Computed values

Crystal, System, Functional, Remark, Result
amorphous In-Ga-Zn oxide (In:Ga:Zn = 4:2:3), "O atom (bonded to 4 In; 2.34 Å from the defect) at an O vacancy holding one H (charge -1; as H on metal; the missing O was bonded to 2 In and 1 Zn; nearest metals In at 1.7 Å, In at 2.1 Å, Zn at 2.1 Å, In at 3.4 Å and In at 3.5 Å)", r2SCAN, "such values missed their lab check; a learned potential made the glass; metals trap two of the electrons, and in HSE06 such forms are almost never as stable as charge +1", quadrupole coupling C_Q of ¹⁷O -1.64 MHz; field-gradient asymmetry η 0.81
non-crystalline In–Ga–Zn oxide with [In]:[Ga]:[Zn] = 1:1:4, "O atom (bonded to 1 In and 3 Zn at 1.94 to 2.21 Å), defect-free quenched configuration #3", HSE06 on r2SCAN geometries, "such values missed their lab check; a learned potential made the glass; the sign means little, as η is near 1", quadrupole coupling C_Q of ¹⁷O -2.78 MHz
non-crystalline In–Ga–Zn oxide with [In]:[Ga]:[Zn] = 5:1:3, "O atom (bonded to 1 In and 2 Ga; 2.80 Å from the defect) at interstitial H (charge -1; as a hydroxyl; nearest metals Ga at 2.4 Å, Ga at 2.6 Å, Zn at 2.6 Å, In at 2.7 Å and In at 2.8 Å)", HSE06 on r2SCAN geometries, "such values missed their lab check; a learned potential made the glass; it may ionize in a larger cell; metals trap two of the electrons, and in HSE06 such forms are almost never as stable as charge +1; includes a lasting rearrangement of the glass", quadrupole coupling C_Q of ¹⁷O 4.42 MHz
non-crystalline In–Ga–Zn oxide with [In]:[Ga]:[Zn] = 1:1:2, "O atom (bonded to 2 In, 1 Ga and 1 Zn at 1.85 to 2.47 Å), defect-free quenched configuration #3", LAK on r2SCAN geometries, such values missed their lab check; a learned potential made the glass, quadrupole coupling C_Q of ¹⁷O 1.11 MHz
amorphous InGaZnO4 (cooled at 270 K/ps), "O atom (bonded to 1 In, 2 Ga and 1 Zn; 2.68 Å from the defect) at an O vacancy holding one H (charge +1; as H on metal; the missing O was bonded to 2 In and 2 Zn; nearest metals Zn at 1.7 Å, Zn at 2.0 Å, In at 2.1 Å, In at 3.0 Å and In at 3.5 Å)", LAK on r2SCAN geometries, such values missed their lab check; a learned potential made the glass, quadrupole coupling C_Q of ¹⁷O 3.67 MHz
non-crystalline In-Zn oxide of metal composition In:Zn = 1:1, "O atom (bonded to 1 In and 3 Zn; 3.25 Å from the defect) at interstitial H (charge +1; as a hydroxyl; nearest metals Zn at 2.5 Å, Zn at 2.5 Å, In at 2.8 Å, In at 2.9 Å and In at 3.1 Å)", HSE06 on r2SCAN geometries, such values missed their lab check; a learned potential made the glass, quadrupole coupling C_Q of ¹⁷O -2.18 MHz
non-crystalline In–Ga–Zn oxide with [In]:[Ga]:[Zn] = 10:1:1, "O atom (bonded to 4 In; to 3 In without the defect; 2.72 Å from the defect) at an O vacancy holding two H (charge +2; as one H on metal and a hydroxyl; the missing O was bonded to 3 In and 1 Zn; nearest metals In at 1.9 Å, In at 2.3 Å, Zn at 2.6 Å, In at 2.8 Å and In at 3.4 Å)", LAK on r2SCAN geometries, such values missed their lab check; a learned potential made the glass, quadrupole coupling C_Q of ¹⁷O -2.26 MHz
non-crystalline In–Ga–Zn oxide with [In]:[Ga]:[Zn] = 2:1:1, "O atom (bonded to 1 In, 2 Ga and 1 Zn; to 2 In and 2 Ga without the defect; 3.55 Å from the defect) at interstitial H (charge -1; as a hydroxyl; nearest metals Ga at 2.4 Å, Ga at 2.7 Å, In at 2.7 Å, Ga at 2.8 Å and Ga at 3.1 Å)", r2SCAN, "such values missed their lab check; a learned potential made the glass; the structure isn't a minimum in HSE06; it may ionize in a larger cell; metals trap two of the electrons, and in HSE06 such forms are almost never as stable as charge +1; the sign means little, as η is near 1", quadrupole coupling C_Q of ¹⁷O 3.70 MHz; field-gradient asymmetry η 0.97
non-crystalline In-Zn oxide of metal composition In:Zn = 1:5, "O atom (bonded to 4 Zn at 1.94 to 2.14 Å), defect-free quenched configuration #1", LAK on r2SCAN geometries, such values missed their lab check; a learned potential made the glass, quadrupole coupling C_Q of ¹⁷O -1.91 MHz
non-crystalline In–Ga–Zn oxide with [In]:[Ga]:[Zn] = 2:2:1, "O atom (bonded to 1 In, 1 Ga and 1 Zn; 3.86 Å from the defect) at interstitial H (charge +1; as a hydroxyl; nearest metals Ga at 2.4 Å, In at 2.5 Å, Ga at 2.5 Å, Zn at 2.6 Å and Ga at 2.9 Å)", HSE06 on r2SCAN geometries, such values missed their lab check; a learned potential made the glass, quadrupole coupling C_Q of ¹⁷O 5.10 MHz
non-crystalline In–Ga–Zn oxide with [In]:[Ga]:[Zn] = 3:2:1, "O atom (bonded to 1 In and 2 Ga; 3.05 Å from the defect) at an O vacancy holding one H (charge -1; as H on metal; the missing O was bonded to 3 In and 1 Ga; nearest metals Ga at 2.0 Å, In at 2.3 Å, In at 2.3 Å, In at 2.8 Å and Zn at 3.5 Å)", r2SCAN, "such values missed their lab check; a learned potential made the glass; it may ionize in a larger cell; metals trap two of the electrons, and in HSE06 such forms are almost never as stable as charge +1; includes a lasting rearrangement of the glass", quadrupole coupling C_Q of ¹⁷O 5.80 MHz; field-gradient asymmetry η 0.51
amorphous In-Ga oxide (In:Ga = 1:1), "O atom (bonded to 3 In; 3.16 Å from the defect) at an O vacancy holding one H (charge -1; as H on metal; the missing O was bonded to 1 In and 2 Ga; nearest metals Ga at 1.9 Å, Ga at 2.1 Å, In at 2.2 Å, In at 3.5 Å and Ga at 3.7 Å)", r2SCAN, "such values missed their lab check; a learned potential made the glass; metals trap two of the electrons, and in HSE06 such forms are almost never as stable as charge +1", quadrupole coupling C_Q of ¹⁷O 4.65 MHz; field-gradient asymmetry η 0.56
non-crystalline In–Ga–Zn oxide with [In]:[Ga]:[Zn] = 2:1:2, "O atom (bonded to 1 In, 1 Ga and 2 Zn; 2.86 Å from the defect) at an O vacancy holding one H (charge -1; as H on metal; the missing O was bonded to 1 In, 1 Ga and 1 Zn; nearest metals Ga at 1.8 Å, Zn at 2.0 Å, In at 2.5 Å, Zn at 3.0 Å and Zn at 3.3 Å)", LAK on r2SCAN geometries, "such values missed their lab check; a learned potential made the glass; it may ionize in a larger cell; metals trap two of the electrons, and in HSE06 such forms are almost never as stable as charge +1; includes a lasting rearrangement of the glass", quadrupole coupling C_Q of ¹⁷O -2.78 MHz
amorphous In2O3 (a-In2O3), "O atom (bonded to 3 In; to 4 In without the defect; 3.65 Å from the defect) at an O vacancy (charge 0; the missing O was bonded to 3 In; nearest metals In at 1.5 Å, In at 2.0 Å, In at 2.3 Å, In at 3.4 Å and In at 3.6 Å)", LAK on r2SCAN geometries, such values missed their lab check; a learned potential made the glass; it may ionize in a larger cell, quadrupole coupling C_Q of ¹⁷O 3.63 MHz
amorphous In-Ga-Zn oxide (In:Ga:Zn = 3:1:2), "O atom (bonded to 2 In, 1 Ga and 2 Zn; to 2 In, 1 Ga and 1 Zn without the defect; 2.86 Å from the defect) at interstitial H (charge -1; as H on metal; nearest metals Ga at 1.6 Å, Zn at 2.1 Å, In at 3.1 Å, Zn at 3.2 Å and In at 3.3 Å)", LAK on r2SCAN geometries, such values missed their lab check; a learned potential made the glass; usually not the lowest form at this charge; includes a lasting rearrangement of the glass, quadrupole coupling C_Q of ¹⁷O -3.57 MHz
non-crystalline In–Ga–Zn oxide with [In]:[Ga]:[Zn] = 1:3:2, "O atom (bonded to 2 Ga and 1 Zn at 1.83 to 2.06 Å), defect-free quenched configuration #3", r2SCAN, such values missed their lab check; a learned potential made the glass, quadrupole coupling C_Q of ¹⁷O 4.13 MHz; field-gradient asymmetry η 0.49
amorphous In-Ga-Zn oxide (In:Ga:Zn = 1:2:1), "O atom (bonded to 2 Ga and 1 Zn; 2.58 Å from the defect) at interstitial H (charge +1; as a hydroxyl; nearest metals Zn at 2.5 Å, Zn at 2.5 Å, Zn at 2.5 Å, Ga at 3.2 Å and Ga at 3.2 Å)", HSE06 on r2SCAN geometries, such values missed their lab check; a learned potential made the glass, quadrupole coupling C_Q of ¹⁷O 5.16 MHz
non-crystalline In–Ga–Zn oxide with [In]:[Ga]:[Zn] = 1:3:6, "O atom (bonded to 1 In, 1 Ga and 1 Zn; to 1 In and 2 Zn without the defect; 1.80 Å from the defect) at an O vacancy (charge +2; the missing O was bonded to 2 Ga and 1 Zn; nearest metals Ga at 1.8 Å, Zn at 2.0 Å, Ga at 2.7 Å, Zn at 3.0 Å and Zn at 3.5 Å)", HSE06 on r2SCAN geometries, such values missed their lab check; a learned potential made the glass; includes a lasting rearrangement of the glass, quadrupole coupling C_Q of ¹⁷O 6.04 MHz
non-crystalline In-Ga oxide of metal composition In:Ga = 1:5, "O atom (neighbours Ga at 1.83 Å (which has 4 O), Ga at 2.01 Å (5 O), In at 2.24 Å (5 O); 3.27 Å from the defect) at an O vacancy (charge 0; the missing O was bonded to 2 In and 2 Ga; nearest metals In at 2.0 Å, In at 2.0 Å, Ga at 2.1 Å, Ga at 2.5 Å and Ga at 3.1 Å)", HSE06 on r2SCAN geometries, such values missed their lab check; a learned potential made the glass, quadrupole coupling C_Q of ¹⁷O -4.87 MHz; field-gradient asymmetry η 0.79